Computed values

Boltzmann equation in r2SCAN, with Li's mass set to 107.9 gives LiInS2 (space group Pna21) (temperature: 300, mass of: Li, mass: 107.9) a Tr(κph)/3 at room temperature from the phonon Boltzmann equation at the r2SCAN level, with one atomic species assigned a different mass of 5.90 W/mK, a r2SCAN Boltzmann-transport lattice thermal conductivity κl along the best-conducting direction at room temperature after mass substitution on one element of 6.31 W/mK, a lattice thermal conductivity along the least conductive direction at room temperature (BTE, r2SCAN, one element's atomic mass modified) of 5.32 W/mK, a κL,max/κL,min at room temperature (r²SCAN, BTE, mass of one element modified) of 1.19, an orientationally averaged lattice thermal conductivity κl at room temperature with monoisotopic elements and mass substitution on one species (Peierls–Boltzmann equation, r2SCAN) of 6.15 W/mK and a mean relative phonon linewidth at room temperature (BTE, r2SCAN, one element's mass changed) of 1.67 %. r2SCAN+rVV10 predicts that Ba-I has a D_calc of 3.63 g/cm³, a crystal binding energy relative to isolated atoms of 2.23 eV atom⁻¹ and a D(EF) of 1.137 per eV per atom. Experiment gives Ba (Im-3m) a density of 3.6 g/cm³ (bcc) and a cohesive energy of 177.8 kJ/mol (standard enthalpy of atomization). r2SCAN+rVV10 predicts that orthorhombic Al1 Li1 Sr3 (space group Cmcm) has an enthalpy of formation of -0.07 eV atom⁻¹. r2SCAN with independent particles and r2SCANh's gap, at long wavelengths gives orthorhombic Ag2 Ca1 Se4 Si1 (space group I222) (gap: own, wavelength: 589, thickness: 500) a long-wavelength refractive index (IPA) of 2.561 and a long-wavelength birefringence in the independent-particle approximation of 0.202. r2SCAN predicts that monoclinic In2 Mg3 Se6 (space group C2/m) has a D_calc of 5.01 g/cm³, a ΔE vs. competing phases of 84 meV atom⁻¹ and a crystal binding energy relative to isolated atoms of 3.33 eV atom⁻¹. r2SCAN gives tetragonal Ca3 Sn1 Te4 (space group P4/mmm) an optical dielectric constant calculated with r2SCAN of 11.93. isotropic Eliashberg theory in PBEsol gives trigonal I3 La4 Pb2 (space group P-3m1) a superconducting transition temperature from isotropic Eliashberg theory of 0.0 K. optB86b-vdW gives Hf2Si (space group I4/mcm) a V/N of 18.4 Å3/atom.